* amorphous InGa3Zn2O8 capped with amorphous HfO2, O atom (bonded to 1 H at 0.96 Å, 1 Zn at 1.99 Å, 1 In at 2.17 Å and 1 Hf at 2.36 Å; bonded to the added H; 0.1 Å into the amorphous InGa3Zn2O8 from the interface) at a Ga vacancy with added 2 H (charge +2; spin moment 1 μB; 2.3 Å into the amorphous InGa3Zn2O8 from the interface) in a stack: r2SCAN ΔSCF on HSE06 geometries (remark: atoms' shifts narrowly missed their lab check; one small model of the interface; the mean of any spin-split line; includes a wider rearrangement of the stack; an unsure alignment; atoms move off their sites; the passivant doesn't stay bonded at the defect) core-level shift (CLS) of O 1s from its mean binding energy inside the pristine (defect-free) amorphous InGa3Zn2O8 1.64 eV
* amorphous In-Ga-Zn-O (In:Ga:Zn = 3:2:1), O atom (neighbours Ga at 1.91 Å (which has 5 O), Zn at 1.97 Å (4 O), Ga at 1.98 Å (4 O), In at 2.23 Å (6 O); 2.34 Å from the defect) at an O vacancy (charge 0; the missing O was bonded to 1 In, 2 Ga and 1 Zn; nearest metals In at 1.6 Å, Ga at 1.6 Å, Ga at 2.7 Å, Zn at 3.1 Å and Ga at 3.2 Å): LAK ΔSCF on r2SCAN geometries (remark: not checked against measurements; a learned potential made the glass; the structure isn't a minimum in HSE06) O 1s core-level shift (CLS) from the mean O binding energy in the pristine film 0.27 eV
* HfO2 on Si(001), O atom (bonded to 3 Hf at 2.00 to 2.17 Å; 3.5 Å from the defect's centre; 2.9 Å into the amorphous HfO2 from the interface) at an O vacancy with added H (charge +3; 0.5 Å into the amorphous HfO2 from the interface) in a stack: HSE06 ΔSCF (remark: atoms' shifts narrowly missed their lab check; one small model of the interface; includes a wider rearrangement of the stack; atoms move off their sites; the passivant doesn't stay bonded at the defect) O 1s core-level shift (CLS) referenced to the same atom in the defect-free cell 1.04 eV
* amorphous In-Ga-Zn oxide (In:Ga:Zn = 2:3:1), O atom (of those within 4 Å) whose 1s level changes most at interstitial H (charge -1): LAK ΔSCF on r2SCAN geometries (remark: not checked against measurements; a learned potential made the glass; without the cell's charged background, about 0.2 eV higher per unit of positive charge; some sites aren't minima in HSE06; some sites include a lasting rearrangement of the glass; most sites probably have a lower form) site-averaged O 1s CLS (32 sites, site BE minus mean O BE in the defect-free film) -0.33 eV, O 1s BE shift vs. the defect-free film's O mean (lowest of 32 sites) -1.26 eV, maximum ΔE_B(O 1s) over 32 sites, referenced to the mean for O in the defect-free film 0.56 eV, chemical shift of the O 1s binding energy with respect to its average in the defect-free film, averaged over the 4 O atoms bound to 2 In and 1 Ga -0.44 eV, chemical shift of the O 1s binding energy with respect to its average in the defect-free film, averaged over the 3 O atoms bound to 3 In and 1 Ga -0.29 eV, chemical shift of the O 1s binding energy with respect to its average in the defect-free film, averaged over the 11 O atoms bound to 1 In and 2 Ga -0.29 eV
* Si0.5Ge0.5(100) with Si–OH and Ge–H on every dimer, alternating sides along the dimer row, O atom (bonded to 2 Si of the surface) of adsorbed atomic O, coverage 0.82 × 10¹⁴ cm⁻²: HSE06 ΔSCF on r2SCAN+rVV10 geometries (remark: not checked against measurements; one random arrangement of the alloy; a bond of the surface opens) XPS chemical shift of O 1s vs. O bonded to 2 H in H2O(g) -4.35 eV
* amorphous oxide of Ga and Zn in the atomic ratio 2:1, O atom (of a hydroxyl; neighbours Ga at 1.86 Å (which has 5 O), Ga at 1.93 Å (5 O); H at 0.994 Å; 0.99 Å from the defect) at interstitial H (charge -1; as a hydroxyl; nearest metals Ga at 2.4 Å, Ga at 2.4 Å, Ga at 2.7 Å, Zn at 2.8 Å and Ga at 3.1 Å): LAK ΔSCF on r2SCAN geometries (remark: a learned potential made the glass; metals trap two of the electrons; includes a lasting rearrangement of the glass; without the cell's charged background, about 0.2 eV higher per unit of positive charge) O 1s core-level shift (CLS) from the mean O binding energy in the pristine film 1.29 eV
* amorphous Ga-Zn oxide (Ga:Zn = 1:1), O atom (neighbours Ga at 1.92 Å (which has 4 O), Ga at 1.92 Å (4 O), Zn at 2.04 Å (5 O), Zn at 2.08 Å (4 O)), defect-free, quenched sample 3: r2SCAN ΔSCF (remark: not checked against measurements; a learned potential made the glass) O 1s core-level shift (CLS) from the mean O binding energy in the pristine film 0.39 eV
* amorphous oxide of In and Ga in the atomic ratio 1:5, O atom (neighbours Ga at 1.83 Å (which has 4 O), Ga at 1.95 Å (5 O), In at 2.07 Å (4 O); 2.74 Å from the defect) at an O vacancy (charge +2; the missing O was bonded to 1 In and 2 Ga; nearest metals Ga at 2.2 Å, Ga at 2.4 Å, Ga at 2.8 Å, Ga at 2.8 Å and In at 2.9 Å): r2SCAN ΔSCF (remark: not checked against measurements; a learned potential made the glass; without the cell's charged background, about 0.2 eV higher per unit of positive charge) O 1s core-level shift (CLS) from the mean O binding energy in the pristine film 0.43 eV
* amorphous In2O3, O atom (of a hydroxyl; neighbours In at 2.34 Å (which has 6 O), In at 2.37 Å (6 O), In at 2.38 Å (5 O), In at 2.48 Å (6 O); H at 0.983 Å; 0.98 Å from the defect) at interstitial H (charge -1; as a hydroxyl; nearest metals In at 2.4 Å, In at 2.6 Å, In at 2.6 Å, In at 2.9 Å and In at 2.9 Å): r2SCAN ΔSCF (remark: a learned potential made the glass; it may ionize in a larger cell; metals trap two of the electrons, and in HSE06 such forms are almost never as stable as charge +1; includes a lasting rearrangement of the glass; without the cell's charged background, about 0.2 eV higher per unit of positive charge) O 1s core-level shift (CLS) from the mean O binding energy in the pristine film 1.11 eV
* model 3 of the SiO2/Si(001) interface, O atom (bonded to 2 Si at 1.62 to 1.63 Å with an angle of 143°; 4.3 Å from the defect's centre; 0.6 Å into the amorphous SiO2 from the interface) at a Si vacancy with added 2 H (charge 0; 3.4 Å into the Si from the interface) in a stack: PBEsol ΔSCF on HSE06 geometries (remark: atoms' shifts narrowly missed their lab check; one small model of the interface) core-level shift (CLS) of O 1s from its mean binding energy inside the pristine (defect-free) amorphous SiO2 -0.87 eV, initial-state O 1s CLS vs. the mean line of the defect-free a-SiO2 interior 0.06 eV, final-state term in ΔE_B(O 1s), taking the interior mean of the defect-free amorphous SiO2 as zero -0.93 eV
* low-density amorphous InGaZnO4 (5.24 g/cm³), O atom (neighbours Ga at 1.84 Å (which has 4 O), Ga at 1.97 Å (5 O), Zn at 2.03 Å (5 O), In at 2.64 Å (5 O); 2.25 Å from the defect) at an O vacancy (charge +2; the missing O was bonded to 1 In and 2 Ga; nearest metals Ga at 2.0 Å, In at 2.6 Å, Zn at 2.8 Å, Ga at 2.8 Å and Ga at 3.2 Å): LAK ΔSCF on r2SCAN geometries (remark: not checked against measurements; a learned potential made the glass; includes a lasting rearrangement of the glass; without the cell's charged background, about 0.2 eV higher per unit of positive charge) O 1s core-level shift (CLS) from the mean O binding energy in the pristine film -0.14 eV
* cubic Y2O3 [Ia-3], Si on Y's site next to a vacancy of O, charge -3, on the Y site with 6 O at 2.25 to 2.33 Å, atom: O with 1 Si at 1.77 Å and 3 Y at 2.23 to 2.35 Å, 1.8 Å from the defect: r2SCAN ΔSCF (remark: such values missed their lab check) O 1s core-level shift (CLS) referenced to the ideal bulk crystal -0.23 eV, O 1s BE shift due to initial-state effects, relative to the perfect lattice -0.15 eV, final-state contribution to the O 1s core-level shift relative to the perfect crystal -0.08 eV
* m-ZrO2, point defect Au_{Zr}, charge -1, atom: O with 1 Au at 1.96 Å and 2 Zr at 2.05 to 2.22 Å, 2.0 Å from the defect: r2SCAN ΔSCF (remark: such values missed their lab check) O 1s binding energy shift with respect to the corresponding site in the pristine bulk 0.17 eV, O 1s core-level binding energy shift relative to the average over O sites in the perfect crystal -0.05 eV, initial-state contribution to the O 1s core-level shift relative to the same site in the perfect crystal 0.48 eV, final-state relaxation contribution to the O 1s BE shift from the perfect-lattice value at the same site -0.31 eV
* hydroxylated hexagonal La2O3(0001), with 10.0 OH per nm², surface O atom (bonded to H and 2 La, and to Al of the adsorbate; donating an H bond to O; 0.2 Å above the adsorbate-free surface's top heavy atom) beside the adsorbed product of the step O-H* + AlMe2Cl → O-AlMeCl* + CH4, coverage 0.83 per nm²: r2SCAN ΔSCF on r2SCAN+rVV10 geometries (remark: its lab check passed, but had no case like this; one of several forms of this termination; the surface is metastable, as it has a lower form; the substrate's O line converged slowly; the product may have lower forms; a little less sure, as it converged slowly) O 1s core-level shift with respect to the substrate line 3.13 eV, final-state (screening) contribution to the O 1s binding energy shift from the substrate line 1.53 eV
* sapphire (Al2O3), point defect Pt_{i}, charge +4, atom: O with 4 Al at 1.92 to 2.15 Å and 1 Pt at 1.98 Å, 2.0 Å from the defect: HSE06 ΔSCF on r2SCAN geometries (remark: such values missed their lab check; metastable, as the same atoms form a lower defect) O 1s core-level shift (CLS) referenced to the ideal bulk crystal 2.85 eV